Computed values

At the r2SCAN level, CdBe3STe3 (R3m, rhombohedral) shows a lowest optical phonon frequency at Γ (imaginary shown as negative) of 71.04 1/cm.

According to HSE06, Zr4V3CrGe4 (C2/m, monoclinic) has a calculated band gap Eg of 0.0 eV.

According to HSE06, Zn2Hf2BiSb (Imma, orthorhombic) has a calculated band gap Eg of 0.0 eV.

According to r2SCAN, YScC (P2/m) (+2.4% uniaxial strain along [010], other dimensions held) has a lowest optical phonon frequency at Γ (imaginary shown as negative) of 120.1 1/cm.

According to HSE06, Cs3In2I5 (C2/m) has a mass density of 3.980 g/cm³, an average nearest-neighbour interatomic distance of 3.641 Å, a lattice constant a of 17.58 Å, a lattice constant b of 5.311 Å, a cell length c of 12.95 Å and a β (conventional cell) of 119.4 °.

At the SevenNet-0 (machine-learned potential) level, TiMo2SiC4 (P3m1, trigonal) (remark: doubtful: it relaxed to a cell whose proportions differ from the given one's by over 8%) shows an E_f of 0.0 eV atom⁻¹.

According to HSE06, RbSe (Immm) (on the lattice of KSe) has a calculated lowest direct bandgap of 2.447 eV.

According to PET-OMat-S (machine-learned potential), Li2SiSSe2 (Imm2, orthorhombic) has an E_f of -0.9 eV atom⁻¹.

At the HSE06 level, YGe3 (Cmcm, orthorhombic) ((010) biaxial strain, ε = +2.4%) (remark: without LO-TO splitting) shows a highest Γ-point phonon frequency of 253 1/cm.

According to LDA, InGa4N5 (Imm2, orthorhombic) (remark: doubtful: it includes the strain energy of another functional's geometry) has an E_f of -0.7 eV atom⁻¹.

At the PET-OMat-S (machine-learned potential) level, YS2 (C2/m) shows a volume of 23 Å^3/atom.

At the r2SCAN level, RhNi3Zn4 (P4/mmm, tetragonal) shows an elastic tensor component C33 of 225.6 GPa, an elastic tensor component C44 of 119.2 GPa, an isotropic Poisson ratio (VRH) of 0.322, a longitudinal acoustic velocity (polycrystalline average) of 5.398 km/s, a polycrystalline shear wave velocity of 2.764 km/s and a Debye temperature (elastic) of 402.3 K.

According to PBEsol, ZnSnPAs (I2_12_12_1, orthorhombic) has a mh* (harmonic average over directions) of 0.071 m₀, a G_VRH of 36.36 GPa, a Young's modulus (Voigt–Reuss–Hill average) of 92.33 GPa, a highest Γ-point phonon frequency of the simulation cell of 322.4 1/cm, an isotropic Poisson ratio (VRH) of 0.270 and a longitudinal acoustic velocity (polycrystalline average) of 4.754 km/s.

At the optB86b-vdW level, Sc2Se3 (C2/c) (remark: doubtful: it includes the strain energy of another functional's geometry) shows an E_f of -1.7 eV atom⁻¹.

According to LDA, RbK2LaBr6 (R3, rhombohedral) (remark: doubtful) has a mh* (harmonic average over directions) of 1.286 m₀.

According to PBEsol, MnIrO3 (R-3) (remark: not the ground state) has a total magnetic moment per atom of 0.0 μB/atom.

At the r2SCAN level, Ru2IrAg (Pmmm, orthorhombic) shows an electron-phonon coupling parameter of 0.581 and a mean free path le of conduction electrons at 300 K of 3.845 nm.

According to MACE-MPA-0 (machine-learned potential), ScNi2Al (P63/mmc) has a bulk modulus of 116 GPa.

According to r²SCAN+rVV10, BaTiTa2O8 (P-3m1) has an electron effective mass m* of 1.41 m₀.

According to r2SCAN, Mg2HfPt3 (P4/mmm, tetragonal) has a volume of 17 Å^3/atom.

At the PBEsol level, KNaMg2P2 (P4mm, tetragonal) (remark: without LO-TO splitting) shows a highest Γ-point phonon frequency of 347 1/cm.

At the PBEsol level, ScAgO2 (P6_3/mmc, hexagonal) ((0001) biaxial strain, ε = +1%) shows an ε⊥ (normal to the (0001) plane) of -0.508 %.

According to BEEF-vdW, Cu2ZnGeTe2S2 (Fmm2, orthorhombic) has a D(E) averaged from about 0.4 eV below to about 0.4 eV above EF of 0.202 states/eV per atom and an E_mix (ref. Cu2ZnGeTe4 and Cu2ZnGeS4, both I-42m) of 58.01 meV/atom.

At the optB86b-vdW level, Ge3C (R3m, rhombohedral) (remark: doubtful: it includes the strain energy of another functional's geometry) shows an E_f of 0.5 eV atom⁻¹.

At the LDA level, ScNbGe (P4/nmm) shows a D(E) averaged from about 0.4 eV below to about 0.4 eV above EF of 0.787 states/eV per atom.

According to AM05, W7Ir (C2/m, monoclinic) has a calculated band gap Eg of 0.0 eV.

At the r²SCAN+SOC level, Ba2N2Cl (C2/c, monoclinic) shows a D(E) averaged from about 0.2 eV below to about 0.2 eV above EF of 0.434 states/eV per atom.

According to PBEsol, MnCdCl2 (C2/m, monoclinic) has a volume of 24 Å^3/atom.

According to PBEsol, Cd2In2O5 (R3m) has a bulk modulus of 131 GPa.

At the PBEsol level, CdHgS2 (P-4m2, tetragonal) (SL with (m, n) = (2, 2)) shows a volume of 25 Å^3/atom.

According to PBEsol, TiPd2 (I4/mmm, tetragonal) (ε_[001] = -1%, uniaxial) has a lowest optical phonon frequency at Γ (imaginary shown as negative) of 144.2 1/cm.

At the r²SCAN+SOC level, HfV3 (Fm-3m, cubic) shows an E_f of 0.2 eV atom⁻¹.